First-principles data

DFT (r2SCAN) run on amorphous InGaZnO₄ containing one interstitial O₂ molecule, site next to a void, relaxing at q = 0 to triplet O₂ with no O–metal bonds, Fermi level at the CBM, referenced to gas-phase O₂ (remark: a learned potential made the glass; not checked against measurements, and a related check on crystals missed; without dispersion; one site in one model) finished: E^f (q = 0) = 0.66 eV, E^f (q = -1) = -0.14 eV, E^f (q = -2) = -0.09 eV
optB88-vdW//rev-vdW-DF2 run on NH2 adsorbed on Ru(0001) precovered with 11.8 O per nm², 1.02 nm² cell (remark: the same calculation in rev-vdW-DF2 missed its lab check on clean surfaces) finished: formation energy ΔEf with respect to gaseous NH₃ and H₂ = -0.19 eV, adsorption energy relative to that on the clean surface (positive = destabilized) = 0.55 eV
RPBE//rev-vdW-DF2 run on SiN adsorbed on Mo(321) (remark: the same calculation in rev-vdW-DF2 missed its lab check) finished: formation energy w.r.t. NH₃(g) + SiH₄(g) + H₂(g) = -1.42 eV